{"compound": "O4TeZn", "space_group": "P2/c", "method": "HSE06", "aa component of the lattice thermal conductivity tensor at room temperature (phonon Boltzmann equation, DFT-HSE06) [W m-1 K-1]": 4.64, "κL along b at room temperature (BTE, HSE06) [W m-1 K-1]": 3.67, "κL,c (300 K, BTE, HSE06) [W m-1 K-1]": 5.10, "MFP below which phonons contribute 50% of κ_lat at room temperature (HSE06, BTE) [nm]": 15.7, "isotropic average of κl at room temperature in the absence of isotopic disorder (HSE06 Boltzmann transport calculation) [W m-1 K-1]": 4.57, "fraction of the scattering of heat-carrying phonons arising from four-phonon (4ph) processes in an HSE06 Boltzmann transport calculation at room temperature [%]": 16.2}
{"compound": "SnW2O8", "space_group": "P2/c", "method": "HSE06", "aa component of the lattice thermal conductivity tensor at room temperature (phonon Boltzmann equation, DFT-HSE06) [W m-1 K-1]": 9.86, "κL along b at room temperature (BTE, HSE06) [W m-1 K-1]": 7.66, "κL,c (300 K, BTE, HSE06) [W m-1 K-1]": 10.22, "MFP below which phonons contribute 50% of κ_lat at room temperature (HSE06, BTE) [nm]": 95.0, "isotropic average of κl at room temperature in the absence of isotopic disorder (HSE06 Boltzmann transport calculation) [W m-1 K-1]": 8.95, "fraction of the scattering of heat-carrying phonons arising from four-phonon (4ph) processes in an HSE06 Boltzmann transport calculation at room temperature [%]": 3.7}
{"compound": "Cu3GeNbO11Ta2", "space_group": "C2/c", "method": "HSE06", "aa component of the lattice thermal conductivity tensor at room temperature (phonon Boltzmann equation, DFT-HSE06) [W m-1 K-1]": 2.42, "κL along b at room temperature (BTE, HSE06) [W m-1 K-1]": 2.32, "κL,c (300 K, BTE, HSE06) [W m-1 K-1]": 2.92, "MFP below which phonons contribute 50% of κ_lat at room temperature (HSE06, BTE) [nm]": 4.9, "isotropic average of κl at room temperature in the absence of isotopic disorder (HSE06 Boltzmann transport calculation) [W m-1 K-1]": 2.55, "fraction of the scattering of heat-carrying phonons arising from four-phonon (4ph) processes in an HSE06 Boltzmann transport calculation at room temperature [%]": 18.0}
{"compound": "PtSSi", "space_group": "Pbca", "method": "HSE06", "aa component of the lattice thermal conductivity tensor at room temperature (phonon Boltzmann equation, DFT-HSE06) [W m-1 K-1]": 38.83, "κL along b at room temperature (BTE, HSE06) [W m-1 K-1]": 44.19, "κL,c (300 K, BTE, HSE06) [W m-1 K-1]": 21.10, "MFP below which phonons contribute 50% of κ_lat at room temperature (HSE06, BTE) [nm]": 222.2, "isotropic average of κl at room temperature in the absence of isotopic disorder (HSE06 Boltzmann transport calculation) [W m-1 K-1]": 35.59, "fraction of the scattering of heat-carrying phonons arising from four-phonon (4ph) processes in an HSE06 Boltzmann transport calculation at room temperature [%]": 3.1}
{"compound": "AuNaO2", "space_group": "P21/c", "method": "HSE06", "aa component of the lattice thermal conductivity tensor at room temperature (phonon Boltzmann equation, DFT-HSE06) [W m-1 K-1]": 2.17, "κL along b at room temperature (BTE, HSE06) [W m-1 K-1]": 2.04, "κL,c (300 K, BTE, HSE06) [W m-1 K-1]": 3.31, "MFP below which phonons contribute 50% of κ_lat at room temperature (HSE06, BTE) [nm]": 29.2, "isotropic average of κl at room temperature in the absence of isotopic disorder (HSE06 Boltzmann transport calculation) [W m-1 K-1]": 2.45, "fraction of the scattering of heat-carrying phonons arising from four-phonon (4ph) processes in an HSE06 Boltzmann transport calculation at room temperature [%]": 26.1}
{"compound": "Al2Fe3Si3", "space_group": "P-1", "method": "HSE06", "aa component of the lattice thermal conductivity tensor at room temperature (phonon Boltzmann equation, DFT-HSE06) [W m-1 K-1]": 13.33, "κL along b at room temperature (BTE, HSE06) [W m-1 K-1]": 14.31, "κL,c (300 K, BTE, HSE06) [W m-1 K-1]": 13.39, "MFP below which phonons contribute 50% of κ_lat at room temperature (HSE06, BTE) [nm]": 56.6, "isotropic average of κl at room temperature in the absence of isotopic disorder (HSE06 Boltzmann transport calculation) [W m-1 K-1]": 13.99, "fraction of the scattering of heat-carrying phonons arising from four-phonon (4ph) processes in an HSE06 Boltzmann transport calculation at room temperature [%]": 3.5}
{"compound": "YNb3O6", "space_group": "P63/mcm", "method": "HSE06", "aa component of the lattice thermal conductivity tensor at room temperature (phonon Boltzmann equation, DFT-HSE06) [W m-1 K-1]": 37.64, "κL along b at room temperature (BTE, HSE06) [W m-1 K-1]": 37.64, "κL,c (300 K, BTE, HSE06) [W m-1 K-1]": 12.09, "MFP below which phonons contribute 50% of κ_lat at room temperature (HSE06, BTE) [nm]": 50.7, "isotropic average of κl at room temperature in the absence of isotopic disorder (HSE06 Boltzmann transport calculation) [W m-1 K-1]": 29.17, "fraction of the scattering of heat-carrying phonons arising from four-phonon (4ph) processes in an HSE06 Boltzmann transport calculation at room temperature [%]": 3.3}
{"compound": "Cs6Ge6Tl6Zn", "space_group": "R-3m", "method": "HSE06", "aa component of the lattice thermal conductivity tensor at room temperature (phonon Boltzmann equation, DFT-HSE06) [W m-1 K-1]": 0.20, "κL along b at room temperature (BTE, HSE06) [W m-1 K-1]": 0.20, "κL,c (300 K, BTE, HSE06) [W m-1 K-1]": 0.14, "MFP below which phonons contribute 50% of κ_lat at room temperature (HSE06, BTE) [nm]": 5.9, "isotropic average of κl at room temperature in the absence of isotopic disorder (HSE06 Boltzmann transport calculation) [W m-1 K-1]": 0.18, "fraction of the scattering of heat-carrying phonons arising from four-phonon (4ph) processes in an HSE06 Boltzmann transport calculation at room temperature [%]": 15.6}